Calculated properties

We ran HSEsol on Fe$_3$As in #221 and found that its theoretical bandgap energy is 0.00 eV. We ran HSE06 on a (1 0 1) slab of MnCo$_3$Al$_2$ in #123 (5.4 Å thin film) and found that its theoretical bandgap energy is 0.00 eV. When a (1 1 0) slab of RhPt in #141 (9.5 Å thin film) is calculated with r2SCAN+SOC, the theoretical bandgap energy is 0.00 eV. When a (1 0 0) slab of Ca$_3$Zn in #62 (11.8 Å thin film) is calculated with r2SCAN, the theoretical bandgap energy is 0.00 eV. We ran HSE03 on KNa$_2$VO$_4$ in #121 and found that its theoretical bandgap energy is 5.37 eV. When the (100) surface of CaRh2GaSi in P4/nmm (6.2 Å film) is calculated with SOGGA, the theoretical bandgap energy is 0.00 eV. We ran HSE03 on the (100) surface of In5PAs4 in Imm2 (8.5 Å film) and found that its theoretical bandgap energy is 1.41 eV. When a (1 0 0) slab of Pu$_2$Ni$_2$In in #127 (7.1 Å thin film) is calculated with HSE06 (remark: not the ground state), the theoretical bandgap energy is 0.00 eV. When a (0 0 1) slab of MgCd$_4$O$_5$ in #87 (4.6 Å thin film) is calculated with HSE12, the theoretical bandgap energy is 2.10 eV. We ran HSE06 on a (1 0 0) slab of SrCuNiP$_2$ in #119 (8.0 Å thin film) and found that its theoretical bandgap energy is 0.00 eV. When a (11$\bar{2}$0) slab of TaMo$_2$CN$_2$ in #187 (5.8 Å thin film) is calculated with HISS, the theoretical bandgap energy is 0.00 eV. We ran vdW-DF on a (0 1 0) slab of Sr$_3$In$_4$Al$_2$ in #12 (4.9 Å thin film) and found that its theoretical bandgap energy is 0.00 eV.